Calculated properties

## monoclinic tungsten trioxide (P2$_1$/c), $\mathrm{Pb_{W}}$ center (site 2 of 2), sublattice concentration 1/8
r²SCAN results
remark: doubtful: it includes the strain energy of another functional's geometry
energy of substitution: 9.94 eV

## MnIr3 (P-6m2), Mo substituting for Mn, 1 in 9
GGA-PBEsol results
energy of substitution: -0.25 eV

## TaWS$_4$ (Pmmn), $\mathrm{Nb_{Ta}}$ center, sublattice concentration 1/4
r2SCAN+D3(BJ)-ATM results
energy of substitution: -0.02 eV

## SnSiGe2 (Pmc21), Pb substituting for Sn (site 1 of 2), 1 in 8
r²SCAN results
energy of substitution: 0.52 eV

## In5GaP5As (Cm), Se substituting for P (site 5 of 5), 1 in 15
r²SCAN results
remark: doubtful
energy of substitution: 0.13 eV

## Mg$_2$AgGaTe$_4$ (I-42m), $\mathrm{Sn_{Ga}}$ center, sublattice concentration 1/4
PET-OMat-S+D3(BJ) (machine-learned potential) results
energy of substitution: 0.83 eV

## Ti3Ta4NbC4 (P3m1), Zr substituting for Nb, 1 in 4
r2SCAN+SOC results
remark: doubtful: it includes the strain energy of another functional's geometry
energy of substitution: 0.20 eV

## Rh$_3$Sn (Pm-3m), $\mathrm{Zn_{Sn}}$ center, sublattice concentration 1/8
HSE06 results
remark: doubtful
energy of substitution: 1.06 eV

## Pd$_3$Se$_2$ (Cmcm), $\mathrm{S_{Se}}$ center (8-fold site), sublattice concentration 1/12
r2SCAN+SOC results
remark: doubtful: it includes the strain energy of another functional's geometry
energy of substitution: 0.21 eV

## In$_4$Al$_3$P$_4$As$_3$ (Cm), $\mathrm{Sb_{P}}$ center (site 3 of 4), sublattice concentration 1/12
r2SCAN+rVV10 results
energy of substitution: 1.01 eV

## A15 niobium-germanium, $\mathrm{Li_{Ge}}$ center, sublattice concentration 1/8
LDA results
remark: doubtful: it includes the strain energy of another functional's geometry
energy of substitution: 2.93 eV

## A15 V$_3$Al, $\mathrm{Ru_{Al}}$ center, sublattice concentration 1/8
SevenNet-l3i5 (machine-learned potential) results
energy of substitution: -0.80 eV

## NbAs$_2$ (niobium diarsenide) (C2/m), $\mathrm{Co_{As}}$ center (8-fold site), sublattice concentration 1/24
r2SCAN+rVV10 results
energy of substitution: 3.17 eV

## Lu$_2$O$_3$ (lutetium oxide) (R-3c), $\mathrm{N_{O}}$ center, sublattice concentration 1/18
SevenNet-l3i5+D3(BJ) (machine-learned potential) results
energy of substitution: 5.49 eV

## Hf$_2$PtNiSi$_2$ (R3m), $\mathrm{Ag_{Pt}}$ center, sublattice concentration 1/4
r²SCAN results
energy of substitution: 3.65 eV

## YPt$_3$P (Pm), $\mathrm{As_{P}}$ center, sublattice concentration 1/6
HSE06 results
energy of substitution: 0.89 eV

## ZrO$_2$ (zirconia) (Pca2$_1$), $\mathrm{Y_{Zr}}$ center, sublattice concentration 1/8
WC results
remark: doubtful: it includes the strain energy of another functional's geometry
energy of substitution: 2.16 eV

## LiCu$_3$MnSe$_4$ (P-43m), $\mathrm{Fe_{Mn}}$ center, sublattice concentration 1/4
MACE-MPA-0 (machine-learned potential) results
energy of substitution: 0.44 eV

## CaTi$_2$O$_4$ (Cmcm), $\mathrm{Ni_{Ti}}$ center, sublattice concentration 1/12
GGA-PBEsol results
remark: doubtful
energy of substitution: 4.14 eV

## SrCoGa5 (P4/mmm), Ba substituting for Sr, 1 in 4
r2SCAN+SOC results
energy of substitution: 0.90 eV

## Hf6CuZn5 (C2/m), Ga substituting for Zn (site 1 of 3), 1 in 10
PET-OMat-S (machine-learned potential) results
energy of substitution: -0.51 eV

## Ti$_6$NbMoC$_4$ (R3m), $\mathrm{Hf_{Ti}}$ center (site 1 of 2), sublattice concentration 1/12
GGA-PBEsol results
energy of substitution: 0.14 eV

## CsNa$_2$Bi (P-3m1), $\mathrm{Te_{Bi}}$ center, sublattice concentration 1/8
r2SCAN+SOC results
remark: doubtful: it includes the strain energy of another functional's geometry
energy of substitution: -1.28 eV

## Au$_2$Zn$_2$In (I4/mmm), $\mathrm{Pb_{In}}$ center, sublattice concentration 1/5
WC results
remark: doubtful: it includes the strain energy of another functional's geometry
energy of substitution: 0.07 eV

## double perovskite MgLa$_2$GeO$_6$, $\mathrm{Cr_{Ge}}$ center, sublattice concentration 1/4
r²SCAN results
energy of substitution: -0.53 eV

## Co$_2$ZrSi$_2$ (I4/mmm), $\mathrm{Zn_{Zr}}$ center, sublattice concentration 1/5
r2SCAN+rVV10 results
energy of substitution: 4.05 eV

## TiTaMoAl (P4mm), $\mathrm{Hf_{Ta}}$ center, sublattice concentration 1/8
PET-OMAD-S (machine-learned potential) results
energy of substitution: 0.02 eV

## ZrTi$_2$H$_4$ (Fd-3m), $\mathrm{Sn_{Ti}}$ center, sublattice concentration 1/16
r2SCAN+SOC results
energy of substitution: -0.53 eV

## ordered In$_{0.75}$Ga$_{0.25}$Te$_{0.25}$Se$_{0.75}$ (Cm), $\mathrm{S_{Te}}$ center (next to 3 In), sublattice concentration 1/6
SOGGA11 results
remark: doubtful: it includes the strain energy of another functional's geometry
energy of substitution: -0.73 eV

## AuAl$_7$ (Fm-3m), $\mathrm{In_{Al}}$ center (next to 12 Al), sublattice concentration 1/56
HSE06 results
energy of substitution: 0.95 eV

## InGa$_2$P$_2$As (Pmm2), $\mathrm{Si_{As}}$ center (next to 4 Ga), sublattice concentration 1/4
GGA-PBEsol results
energy of substitution: 1.41 eV

## B3 zinc oxide, $\mathrm{Br_{O}}$ center, sublattice concentration 1/16
BLYP+D3 results
remark: doubtful
energy of substitution: 2.71 eV